Within DFT-r2SCAN, a nearest-neighbor $\mathrm{Li_{i}}$–$\mathrm{Zn_{Si}}$ pair in Si (charge -1, C3v symmetry, atom: the defect's Li, with 1 Zn and 9 Si as neighbours) is found to have an ω$_E$ (stiffest axis, all other atoms clamped) of 434 cm⁻¹, an Einstein wavenumber along the intermediate principal axis (all other atoms fixed) of 383 cm⁻¹, a ν̃_E (softest axis, all other atoms fixed) of 381 cm⁻¹ and an Einstein wavenumber ν̃_E in the stiffest direction with the remaining atoms held fixed (supercell of 64 sites, one k-point) of 442 cm⁻¹.
the gas-phase dissociative ionization e⁻ + Si(CF3)Cl3 → Si(CF3)Cl2⁺ + Cl + 2 e⁻ was studied in ωB97M-V//ωB97X-D3(BJ) (remark: not checked against measurements), where its thermochemical reaction threshold ΔE(0 K) equals 12.94 eV.
Within r²SCAN ΔSCF, Pd on Hf's site in monoclinic HfO2 (space group P21/c) (charge 0, atom: Pd with 6 O at 1.96 to 2.16 Å, part of the defect) (remark: such values missed their lab check, which had only other elements) is found to have a Pd 3d BE shift due to initial-state effects, relative to the Pd-on-Hf defect at q = -2 of 4.01 eV.
Within PBEsol on r²SCAN+rVV10 geometries, an isolated slab with 8 metal-atom layers built from bulk P42/nmc Hf$_{0.5}$Zr$_{0.5}$O$_2$ in the (112) orientation (uncapped, strained -3% along both in-plane axes, Hf and Zr each occupying every other cation plane, face indexed on a 3.6 × 3.6 × 5.2 Å lattice) (remark: not checked against measurements; the film left that phase as it relaxed, and what it became depends on the search) is found to have a slab excess energy over the equally strained bulk, divided by the combined area of both faces of 1.459 J/m^2, an energy relative to the unstrained bulk monoclinic (P21/c) phase of 554.3 meV per cation and an absolute vacuum-level difference between the two surfaces of 0.00 eV.
Within scalar-relativistic Hartree-Fock, an isolated pair of neutral Fe and W atoms (lowest electronic state found, relative to the separate atoms) (remark: not checked against measurements; lacks spin-orbit coupling, which matters here) is found to have an E$_{int}$ at R = 1.6 Å of 11.54 eV, an E$_{int}$ at R = 1.8 Å of 6.047 eV and an E$_{int}$ at R = 2 Å of 3.073 eV.
an isolated pair of neutral Be and Ru atoms (lowest electronic state found, head-on collision, by centre-of-mass energy) was studied in scalar-relativistic LDA (remark: not checked against measurements), where its turning-point distance for a collision energy of 1 eV equals 1.394 Å, its turning-point distance for a collision energy of 3 eV equals 1.326 Å, its turning-point distance for a collision energy of 10 eV equals 1.165 Å, its turning-point distance for a collision energy of 30 eV equals 0.968 Å, its turning-point distance for a collision energy of 100 eV equals 0.745 Å and its turning-point distance for a collision energy of 300 eV equals 0.540 Å.
The reaction [C5H4N]* + MoCl5 → Cl* + [C5H4N]MoCl4* at a full inhibitor layer of pyridine (bound by pyridine → C5H4N* + ½ H2; 4.5 per nm²) on bare TiN(100) (1.78 nm² cell, gas at 10 Pa) was studied in transition-state theory on rev-vdW-DF2//r²SCAN+rVV10 (remark: not checked against measurements; a structure isn't fully relaxed; each molecule is taken to wait as the bound ion; from a constrained structure, not a true saddle; its electronic state is in doubt; the adsorbed precursor is ionized, so this holds only at about one per cell; the final products' energy is unknown; with estimated vibrations), where its log10 of the net rate per site in s⁻¹ at 250 °C, for this reaction in the absence of competing ones equals -26.8, its log10 of the net rate per site in s⁻¹ at 400 °C, for this reaction in the absence of competing ones equals -18.4 and its log10 of the net rate per site in s⁻¹ at 550 °C, for this reaction in the absence of competing ones equals -14.6.
anion-substituted WZ AlN ([P] = 2.08% of anions) (variable-cell relaxation to zero stress, Al$_{48}$PN$_{47}$ supercell) was studied in r²SCAN+rVV10, where its cell volume normalised by the number of cation sites equals 21.06 Å3, its c/a lattice parameter ratio equals 1.603 and its ū (cell-averaged internal parameter) equals 0.3816.